Calculated properties

We ran HSE06 on r²SCAN geometries on a Zn atom (neighbours O at 1.92, 1.94, 1.95 and 2.25 Å; H at 1.78 Å; nearest metal Zn at 2.92 Å; 1.78 Å from the defect) at interstitial H (charge 0; as H on metal; nearest metals Zn at 1.8 Å, Zn at 1.8 Å, In at 2.7 Å, Ga at 2.9 Å and In at 3.1 Å) in amorphous InGaZnO4 of low density (4.75 g/cm³) (remark: a learned potential made the glass; the structure isn't a minimum in HSE06; this form is never the stable one in HSE06) and found that its net s spin on the atom (in its PAW sphere) is -0.014 electrons, its net p spin on the atom (in its PAW sphere) is -0.002 electrons and its net d spin on the atom (in its PAW sphere) is 0.073 electrons.